crystal  case  theory  remark  result
clean TiN (100) facet  reaction [CH3O]* + Hf(NMe2)4 → NMe2* + [CH3O]Hf(NMe2)3 (Hf(NMe2)4 = tetrakis(dimethylamido)hafnium) at a full inhibitor layer of trimethoxy(propyl)silane (bound by Si(nPr)(OMe)3 → SiC5H13O2* + CH3O*; 1.7 per nm²), less one molecule per cell,, 1.78 nm² cell  optB88-vdW//r2SCAN+rVV10  not checked against measurements; from a constrained structure, not a true saddle; its electronic state is in doubt; the constraint may raise the top; the products lie above the transition state  ΔETS (vs. separated reactants) -0.74 eV
WF6(a) + H(a) → WF5(a) + HF(a) on tetragonal WSi2(112) (Si-terminated)  -  optB88-vdW//rev-vdW-DF2  the same calculation in rev-vdW-DF2 missed its lab check; only an estimate, as no saddle converged; further bonds break past the saddle  E_act vs. separately adsorbed reactants 1.62 eV
amorphous ZrSiO4  reaction Zr-O + H2O → Zr-OH + H-O of one molecule with one Zr-O bond, at one 2.07 Å bond picked for a low transition state, with the attacked Zr bonded to 5 O, and the leaving O to 3 Zr at angles of 99° and 155° to the bond  r2SCAN on r2SCAN+rVV10 geometries  the same calculation in r2SCAN+rVV10 missed its lab check on reaction energies; a learned potential made the glass; other bonds change too; the search is unsure in glasses with a metal; the attacked bond doesn't fully break  reaction energy relative to the gas-phase molecule and the pristine glass (negative = exothermic) -0.99 eV
a-Si3N4 surface model with 4.3 NH2 sites and 4.3 NH sites per nm²  etch step (*N)3Si(NH2) + HF(g) → (*N)2SiF(NH2) + *NH (HF breaking the Si-N back bond, with a neighbouring group of the surface as the proton's relay), at the Si that starts bonded to N at 1.73, N at 1.73, N at 1.79 and N at 1.79 Å, whose 1.79 Å bond breaks, 1.16 nm² cell  RPBE//r2SCAN+rVV10  not checked against measurements; one patch of a glass that a learned potential made; one site of one small amorphous model; the surface is metastable, as it has a lower form  adsorption energy of the pre-reaction complex (negative if exothermic) -0.64 eV; product energy relative to the separated reactants at the best site found -1.67 eV
amorphous Al2O3 with 7.2 OH per nm²  reaction W(CO)6 → W(CO)5* + CO, 1.11 nm² cell, gas at 10 Pa  transition-state theory on rev-vdW-DF2//r2SCAN+rVV10  this method missed its lab check on sticking probabilities; includes a surface proton's move; one patch of a glass that a learned potential made; other bonds change too; the slab has a lower form  Arrhenius Ea of the reaction from the adsorbed state at 250 °C 1.28 eV; common logarithm of the forward reaction rate coefficient (per second, from the adsorbed state) at 250 °C 0.5
Co(CO)3(NO)/Si(100)-(2×1)-H (one H bonded to each dimer atom)  coverage 0.85 per nm², intact  ωB97M-V//r2SCAN+rVV10  not checked against measurements; at best metastable, as a reacted form is lower in r2SCAN+rVV10  energy of adsorption, negative when adsorption is favorable -0.38 eV
clean (001) surface of GaAs in the β2(2×4) structure  reaction SiH4(g) → SiH3* + H* (dissociative adsorption) at the two atoms of one dimer (bare As and bare As), the dimer is a top one, 2.55 nm² cell  r2SCAN+rVV10  this method missed its lab check on barriers; a lower path may exist  ΔE‡ (from the adsorbed state) 2.11 eV; relative energy of the transition state (zero = separated reactants) 1.76 eV; reverse reaction barrier 1.17 eV; Ea,overall (largest energy increase from any state to a later one) 2.11 eV
transition state of the gas-phase oxidative addition Ir(acac)(CO)2 + H2 → IrH2(acac)(CO)2  singlet path; acac: acetylacetonate  ωB97X-D3(BJ)  -  imaginary frequency magnitude 309 cm-1; Hirshfeld charge of the first reactant fragment -0.05 e
Ga2O3 (amorphous)  O atom (neighbours Ga at 1.87 Å (which has 4 O), Ga at 1.91 Å (4 O), Ga at 1.93 Å (5 O); 2.3 Å from the defect) at an O vacancy (charge +2; the missing O was bonded to 3 Ga; nearest metals Ga at 2.0 Å, Ga at 2.1 Å, Ga at 2.7 Å, Ga at 3.0 Å and Ga at 3.0 Å), 1 eV broadening, energy scale calibrated to ZnO's measured peak  r2SCAN with half a core hole  not checked against measurements; a learned potential made the glass  σ_peak (O K-edge absorption, 1st of 3 peaks) 1.37 Mb; cross section at the 2nd of 3 maxima in the O K-edge NEXAFS 1.23 Mb; O K-edge XANES peak cross-section (peak 3 of 3) 0.58 Mb
hydroxylated (-111) surface of monoclinic HfO2 with 2.3 terminal and 2.3 bridging OH groups per nm²  N atom (in C6H18N3Zr; bonded to 2 C and Zr, and to Hf of the surface; one of 2 alike) of the adsorbed product of the step O-H* + Zr(NMe2)4 → O-Zr(NMe2)3* + HNMe2, coverage 0.76 per nm²  r2SCAN on r2SCAN+rVV10 geometries  the product may have lower forms  atoms-in-molecules (AIM) charge on N in the ground state -1.30 e; Bader charge on N in the core-hole state, including the charge of the hole -1.22 e; adsorbate Bader electron gain in the core-hole state (overstates charge transfer) 0.22; difference between the highest and lowest initial-state N 1s shifts of like atoms 0.12 eV
interstitial H in amorphous InGaZnO4 (cooled at 270 K/ps)  168-atom sample no. 3, Fermi level at the conduction band minimum, against ½H2  r2SCAN meta-GGA  a learned potential made the glass; the activation energy is too high, to judge by measurements  E_f + Em (lowest formation energy, long-range migration barrier), q = +1 0.04 eV
gas-phase ion-pair formation e⁻ + MgH(OiPr) → MgH⁻ + OiPr⁺ (rearranged) + e⁻  -  ωB97M-V//ωB97X-D3(BJ)  not checked against measurements  thermochemical reaction threshold ΔE(0 K) 8.96 eV